Calculated properties

Q: What does DFT-PBEsol give for Ni2SSe (R-3m)?
A: The density of states within about 0.2 eV of the Fermi level is 0.639 states/eV per atom, the mean Fermi velocity is 4.949 10⁵ m/s, the shear modulus (Hill average) is 44.23 GPa, the Young's modulus (Hill average) is 120.5 GPa, the elastic constant C11 is 208.3 GPa and the elastic constant C12 is 113.8 GPa.

Task: estimate the DFT-PBEsol result for NaCd (No. 59).
Answer: density of states within about 0.2 eV of the Fermi level 0.388 states/eV per atom

Task: estimate the DFT-PBE result for Si5C3 (No. 8) (-0.8% isotropic strain within the (001) plane).
Answer: density of states within about 0.2 eV of the Fermi level 0.116 states/eV per atom

Q: What does TPSS give for GdNi5 (No. 191) ([11-20] axis strained uniaxially by -1.5%)?
A: The density of states within about 0.2 eV of the Fermi level is 0.947 states/eV per atom, the spin polarisation near the Fermi level is -25.01 % and the largest spin moment on one atom is 6.684 μB.

Task: estimate the DFT-r2SCAN result for Ni5Zn4Ga (No. 83).
Answer: density of states within about 0.2 eV of the Fermi level 0.488 states/eV per atom

Task: estimate the DFT-PBEsol result for Zr2W2C3 (No. 160) (biaxially strained by +1% in the (0001) plane, cell otherwise fixed).
Answer: density of states within about 0.2 eV of the Fermi level 0.456 states/eV per atom, energy relative to the unstrained cell 4.648 meV/atom and mean in-plane stress, positive in tension 5.795 GPa

Q: What does SCAN give for BiAlH6 (Fm-3m)?
A: The density of states within about 0.2 eV of the Fermi level is 0.084 states/eV per atom.

Task: estimate the DFT (LDA) result for TiOCl (No. 59) (biaxially strained by +3% in the (001) plane, cell otherwise fixed).
Answer: density of states within about 0.2 eV of the Fermi level 0.508 states/eV per atom and mean in-plane stress, positive in tension 6.422 GPa

Q: What does DFT-r2SCAN give for LaCd4 (No. 139)?
A: The density of states within about 0.2 eV of the Fermi level is 0.706 states/eV per atom.

Task: estimate the DFT-r2SCAN result for rock-salt ScSe (No. 225) ([111] axis strained uniaxially by +1.6%).
Answer: density of states within about 0.2 eV of the Fermi level 0.609 states/eV per atom, mean Fermi velocity 6.520 10⁵ m/s, energy relative to the unstrained cell 1.136 meV/atom and uniaxial stress, positive in tension 1.173 GPa

Q: What does DFT (LDA) give for B2 MgSc (No. 221) ([110] axis strained uniaxially by -1%)?
A: The density of states within about 0.2 eV of the Fermi level is 1.266 states/eV per atom, the mean Fermi velocity is 2.834 10⁵ m/s, the energy relative to the unstrained cell is 0.283 meV/atom and the uniaxial stress, positive in tension is -0.553 GPa.

Q: What does optB88-vdW give for hexagonal MoP (-1.2% isotropic strain within the (0001) plane)?
A: The density of states within about 0.2 eV of the Fermi level is 0.387 states/eV per atom, the mean Fermi velocity is 6.190 10⁵ m/s and the mean in-plane stress, positive in tension is -4.437 GPa.

Q: What does PW91 give for HfZr3N4 (No. 166)?
A: The density of states within about 0.2 eV of the Fermi level is 0.309 states/eV per atom.

Q: What does DFT-r2SCAN give for Nb3Mo3AgAl (No. 25) ([010] axis strained uniaxially by +1.2%)?
A: The density of states within about 0.2 eV of the Fermi level is 1.013 states/eV per atom, the energy relative to the unstrained cell is 1.890 meV/atom and the uniaxial stress, positive in tension is 3.288 GPa.

Task: estimate the PW91 result for AuInAs2 (P4/mmm).
Answer: density of states within about 0.2 eV of the Fermi level 0.465 states/eV per atom and mean Fermi velocity 8.868 10⁵ m/s

Task: estimate the optB88-vdW result for MgAg2 (No. 12).
Answer: density of states within about 0.2 eV of the Fermi level 0.259 states/eV per atom